Simulation summary

| crystal | symmetry | system | functional | remark | result |
|---|---|---|---|---|---|
| third transition state for Si–N bond breaking in silicon nitride wet etching by aqueous H$_{3}$PO$_{4}$ (cluster model SiF$_{3}$-N(SiH$_{3}$)$_{2}$) | - | 6 further explicit waters, etchant at 1 mol/L, associative path; at this point: Si-N breaks | B3LYP-D4/C-PCM | - | Si–N(leaving group) distance 2.435 Å; imaginary-mode frequency ν$_{i}$ (magnitude) 198 1/cm |
| the reaction H2O2* → OOH* + H* on Rh(111) precovered with 1.3 hfac per nm² | - | 1.57 nm² cell, hfac: hexafluoroacetylacetonate | r2SCAN+rVV10//rev-vdW-DF2 | the same calculation in rev-vdW-DF2 missed its lab check on clean surfaces' barriers; an adsorbed state may be short-lived; only an estimate, as no saddle converged; the slab's lower magnetic state isn't used; a reactant or product has no intact minimum | activation energy from the adsorbed reactant 0.89 eV |
| SiH$_{2}$I$_{2}$ on CoSi$_{2}$(111), Si termination, precovered with 3.4 (EtCp) per nm² | - | lateral cell area: 1.49 nm² | RPBE//rev-vdW-DF2 | the same calculation in rev-vdW-DF2 missed its lab check on clean surfaces; the layer has a lower arrangement that the search missed; the clean surface's cell may differ in width | coverage-induced change in adsorption energy from the clean surface (positive if weaker) 0.08 eV |
| Ru$_{2}$Al$_{3}$ | I4/mmm, #139 | Si diffusion by exchange with a vacancy, starting from an Si_Ru–V_Ru pair, whose minimum-energy arrangement puts Si on the Al sublattice | r2SCAN meta-GGA | this method missed its lab check; may not be converged with the cell's size; an upper bound | activation energy for diffusion with a frozen-in vacancy concentration 2.02 eV |
| gas-phase reaction [InMe2(NEt2)]2 → 2 InMe2(NEt2) | - | - | a collision-limit estimate on r2SCAN-D4//PBE0-D3(BJ) | not checked against measurements | maximum possible log10 k∞ at 200 °C, k∞ in s⁻¹ -0.9; maximum possible log10 k∞ at 300 °C, k∞ in s⁻¹ 2.7 |
| SiH3(NiPr2) adsorbed on bare In0.5Ga0.5As(110) | - | coverage 0.69 per nm², intact | rev-vdW-DF2//r2SCAN+rVV10 | the same calculation in r2SCAN+rVV10 missed its lab check; the alloy is an ordered stand-in | adsorption energy, defined as E(adsorbate/surface) − E(surface) − E(free adsorbate) -0.71 eV |
| monoclinic HfO$_{2}$ | P2$_{1}$/c, #14 | Nb-Zr pair (Nb$_\text{Hf}$–Zr$_\text{Hf}$), charge 0, spin 1/2, about C1 symmetry, nucleus: Nb with 7 O at 2.00 to 2.26 Å, part of the defect and with the most spin | r2SCAN on HSE06 geometries | - | ∫(ρ↑ − ρ↓) dV over the atom's Voronoi cell 0.747 electrons |
| HfF$_{4}$(100) carrying one additional HfF$_{4}$ formula unit | - | reaction Hf* + 4 F* + 2 HCOOH(g) → HfF2(HCOO)2(g) + 2 HF(g) at the added Hf atom (originally bonded to 6 F), A = 1.52 nm² per surface cell | r2SCAN+rVV10 | this method missed its lab check on which materials etch | overall reaction energy per removed atom 2.41 eV |
| amorphous Ga-Zn-O with Ga:Zn = 1:2 | - | O atom (bonded to 2 Ga and 1 Zn; 3.64 Å from the defect) at an O vacancy (charge 0; the missing O was bonded to 4 Zn; nearest metals Zn at 1.4 Å, Zn at 1.4 Å, Zn at 1.7 Å, Zn at 3.1 Å and Zn at 3.4 Å) | HSE06 on r2SCAN geometries | such values missed their lab check; a learned potential made the glass; the sign means little, as η is near 1 | C_Q(¹⁷O) -4.63 MHz |
| aqueous reaction HF + H5FO9Si6 (SMILES F[Si]12O[SiH]3O[SiH]4O[SiH](O3)O[SiH](O[SiH](O4)O1)O2) → H6F2O9Si6 (SMILES O[SiH]1O[SiH]2O[SiH](O1)O[SiH]1O[SiH](O2)O[Si](F)(F)O1) | - | 1 M undissociated species in pure water, implicit solvent only | DLPNO-CCSD(T)/CBS//B3LYP-D4 plus ωB97M-V/SMD solvation | checked against only a few measurements; the continuum hydrates HF too weakly | free energy of reaction ΔG$_{r}$ (T = 25 °C) -13.9 kJ/mol |
| OH-terminated anatase TiO$_{2}$(001) (4.7 terminal OH nm⁻²) | - | C atom (in C6H6N; bonded to H and 2 C; one of 5 alike) of the adsorbed product of the step OH* + aniline → NHPh* + H2O, at a coverage of 0.78/nm² | HSE06 ΔSCF on r2SCAN+rVV10 geometries | not checked against measurements; the real surface's full reconstruction is left out; the product may have lower forms | core-level C 1s binding-energy shift (relative to C bonded to H and 2 C in gaseous aniline, C-C 1.39 to 1.40 Å) -0.60 eV |
| an extra Co atom in amorphous As2Se3 | - | charge +1, mean over cells | r2SCAN meta-GGA | a learned potential made the glass | Co Bader charge, transition-state configuration of migration 0.57 e; saddle-point net spin moment for migration 1 μB; distance between Co and the closest neighboring atom in the activated state of migration 2.33 Å; E$_{strain}$ of the glass (transition state of migration) 2.24 eV |
| first transition state for cleavage of the Mo–O bond in the MoO$_{3}$ cluster model MoO$_{2}$(OH)-OMoO$_{2}$OH by HF$_{2}$⁻ in aqueous solution | - | 4 further explicit waters, etchant at 1 mol/L, a path on which the metal first binds the new group; at this point: Mo-F forms | B3LYP-D4/C-PCM | - | Mo–O(leaving group) distance 1.848 Å; imaginary-mode frequency ν$_{i}$ (magnitude) 82 1/cm; Mo-F distance (forming bond) 2.974 Å; angle between the forming bond and the leaving-group bond 76 degrees |
| amorphous mixed oxide of indium, gallium and zinc in the atomic proportions 2:3:1 | - | In atom (bonded to 5 O; to 6 O without the defect; 2.60 Å from the defect) at an O vacancy with one H 3.4 Å away (charge -1; as H on metal; the missing O was bonded to 2 In, 1 Ga and 1 Zn; the metals nearest to the vacant site are In at 1.5 Å, In at 1.8 Å, In at 2.6 Å, In at 2.8 Å and Ga at 3.4 Å) | r2SCAN meta-GGA | such values missed their lab check, which had only other elements; a learned potential made the glass; metals trap two of the electrons, and in HSE06 such forms are almost never as stable as charge +1 | C_Q(¹¹⁵In) 170 MHz; quadrupolar asymmetry 0.85 |
| gaseous Bi(NMe2)2 | - | name: bis(dimethylamido)bismuth | binary-encounter-Bethe (BEB) theory on G0W0 levels//ωB97X-D3(BJ) | not checked against measurements | electron-impact ionisation rate coefficient for Maxwellian electrons at kT = 2 eV 1.7e-15 m³/s; electron-impact ionisation rate coefficient for Maxwellian electrons at kT = 3 eV 8.8e-15 m³/s; electron-impact ionisation rate coefficient for Maxwellian electrons at kT = 5 eV 4.3e-14 m³/s; electron-impact ionisation rate coefficient for Maxwellian electrons at kT = 10 eV 1.8e-13 m³/s |
| wurtzite GaN | - | Al-vacancy pair (Al$_\text{Ga}$–V$_\text{N}$), μ$_{tot}$(q = +2) = 1 μB, μ$_{tot}$(q = +1) = 0 μB | DD-r2SCAN | one charge is never the lowest (negative U); the pair isn't bound at some charges; from an extrapolated curve; such barriers missed their lab check, and real ones can be far lower | classical thermal barrier for electron capture from the 1D configuration-coordinate model, starting charge state +2 1.07 eV |
| ordered Hf$_{0.5}$Zr$_{0.5}$O$_{2}$ | Pc, #7 | Ti substitutional on Hf (Ti$_\text{Hf}$), μ$_{tot}$(q = -1) = 1 μB, μ$_{tot}$(q = -2) = 2 μB | r2SCAN meta-GGA | this method missed its lab check | (-2/-1) thermodynamic transition level above the valence band edge 4.23 eV; (-2/-1) thermodynamic transition level below the conduction band edge 0.24 eV |
| the gas-phase ion-pair formation e⁻ + YCp2Br → YCp2⁺ + Br⁻ + e⁻ | - | - | ωB97M-V//ωB97X-D3(BJ) | not checked against measurements | thermochemical threshold E$_{th}$(0 K) 6.36 eV |
| Rh_Ti defect 0.8 Å beneath the Si/Ti-terminated (210) surface of TiSi | - | a > c > b | rev-vdW-DF2 | this method missed its lab check on pure metals | substitution energy of Rh for Ti relative to bulk Rh and bulk Ti 0.48 eV; E$_{segr}$ from a like site at 5.1 Å depth to this site (negative if exothermic) -0.74 eV |
| amorphous phosphosilicate with a 1:8 phosphorus-to-silicon atom ratio (represented by Si$_{32}$P$_{4}$O$_{74}$) | - | reaction P=O + HCl → P(Cl)-OH of one molecule with one P=O bond, at a 1.45 Å bond chosen as representative, where the P under attack has four O neighbors at 1.45, 1.57, 1.58 and 1.58 Å and the O of the double bond is bonded to 1 P | r2SCAN+rVV10 | this method missed its lab check on reaction energies; the glass is a bond-switching model | G(products) − G(reactants) at 25 °C with each gas at 1 bar 1.41 eV; G(products) − G(reactants) at 400 °C with each gas at 1 bar 2.01 eV; G(products) − G(reactants) at 900 °C with each gas at 1 bar 2.80 eV |
| clean Cu(111) surface | - | surface Cu atom (bonded to 9 Cu, and to C of the adsorbate; 0.1 Å above the adsorbate-free surface's top heavy atom; one of 2 alike) beside intact adsorbed C2H2, at a coverage of 1.14/nm² | RPBE ΔSCF on r2SCAN+rVV10 geometries | - | E$_{B}$(Cu 2p3/2) (E$_{F}$ = 0, calibrated to one experimental line) 932.77 eV; binding energy offset of the copper 2p3/2 photoemission peak from the substrate's own peak -0.04 eV |
| amorphous In-Ga-O with In:Ga = 1:2 | - | O atom (bonded to 1 In and 2 Ga; 2.98 Å from the defect) at an O vacancy (charge 0; the missing O was bonded to 2 In and 1 Ga; nearest metals In at 1.6 Å, Ga at 1.8 Å, In at 2.7 Å, Ga at 3.0 Å and Ga at 3.3 Å) | HSE06 on r2SCAN geometries | such values missed their lab check; a learned potential made the glass | C_Q(¹⁷O) 5.75 MHz |
| 2H-AlN | - | Os substitutional on Al (Os$_\text{Al}$), q = 0, S = 1/2, approximate Cs symmetry | HSE06 hybrid DFT | - | sum of Al atomic spin populations 0.09 electrons; sum of N atomic spin populations 0.26 electrons; sum of Os atomic spin populations 0.65 electrons |
| AuAl$_{2}$ | Fm$\bar{3}$m, #225 | Fe diffusion by exchange with a vacancy, Al-site species + V_Al pair, chemical-potential range cut off by elemental precipitation or spontaneous vacancies, stability against other compounds not imposed | r2SCAN meta-GGA | this method missed its lab check; a lower path may be missing; diffusion in real samples may be far faster | activation energy of diffusion with equilibrium vacancies, Au-rich 2.13 eV; activation energy of diffusion with equilibrium vacancies, Al-rich 2.86 eV |
| zinc-blende GaAs | - | As-vacancy pair (As$_\text{Ga}$–V$_\text{Ga}$), μ$_{tot}$(q = +1) = 2 μB, μ$_{tot}$(q = 0) = 1 μB | DD-r2SCAN | the same atoms are lower as another defect; the spin is unsure | (0/+1) thermodynamic transition level above the valence band edge 0.14 eV; (0/+1) thermodynamic transition level below the conduction band edge 1.20 eV |
| adsorbed Pt monomer at a type-B step (triangular microfacet) on Al(111) | - | - | RPBE | the same calculation in r2SCAN+rVV10 missed its lab check on metal adatoms; the adatom is metastable, as it's lower once it enters or rearranges the surface | adsorption energy at the step foot, relative to the free atom (negative = bound) -6.550 eV |
| sphalerite-type AlN with Li and Ta occupying 4.17% and 4.17% of the cation sublattice, respectively | - | fully relaxed, single Al$_{44}$Li$_{2}$Ta$_{2}$N$_{48}$ SQS | r2SCAN+rVV10 | not checked against measurements | cell parameter a 4.393 Å |
| amorphous-phase In$_{2}$O$_{3}$ | - | O atom (of a hydroxyl; neighbours In at 2.10 Å (which has 5 O), In at 2.27 Å (6 O); H at 0.981 Å; 0.98 Å from the defect) at interstitial H (charge +1; as a hydroxyl; nearest metals In at 2.6 Å, In at 2.6 Å, In at 2.6 Å, In at 2.7 Å and In at 2.8 Å) | HSE06 ΔSCF on r2SCAN geometries | a learned potential made the glass; without the cell's charged background, about 0.2 eV higher per unit of positive charge | O 1s XPS binding energy shift vs. the mean over O atoms in the defect-free film 1.25 eV |
| Pt(cyclo[CH2CH2CHCHCH2CHCHCH])(CH3)2 adsorbed on Pt(111) | - | - | r2SCAN+rVV10//rev-vdW-DF2 | the same calculation in rev-vdW-DF2 missed its lab check; an adsorbate's ring lies on the surface, and has nearly left its metal | formation energy E$_{f}$ with respect to solid platinum and gaseous CH$_{4}$ and H$_{2}$ 8.31 eV |
| wet-etch reaction in which aqueous HF$_{2}$⁻ breaks the Si-Si bond of silicon modeled as a Si(SiH$_{3}$)F$_{2}$-SiH$_{3}$ cluster | - | 1 M etchant, 2 more waters treated explicitly, associative channel | ωB97M-V/C-PCM//B3LYP-D4 | this method missed its lab check | activation free energy at 25 °C (largest rise from the reactants or any earlier minimum) 60.4 kJ/mol; log10(k$_{Eyring}$/s⁻¹) per bond at 25 °C with 1 mol/L etchant 2.2 |
| 2×1-reconstructed Ge(001), otherwise Cl-terminated | - | reaction NH3(g) → NH2* + H* (dissociative adsorption) at the two atoms of one dimer (bare Ge and bare Ge), lateral cell area of 2.56 nm² | HSE06-D3(BJ)//r2SCAN+rVV10 | r2SCAN+rVV10 missed its lab check on barriers | activation energy from the adsorbed state 1.80 eV; relative energy of the transition state (zero = separated reactants) -0.04 eV; activation energy for the back reaction 1.16 eV |
| amorphous mixed oxide of indium, gallium and zinc in the atomic proportions 5:1:6 | - | Zn atom (bonded to 4 O at 1.89 to 2.07 Å), pristine, quenched model 7 | HSE06 on r2SCAN geometries | such values missed their lab check; a learned potential made the glass | ⁶⁷Zn quadrupole coupling constant (C_Q) -18.1 MHz |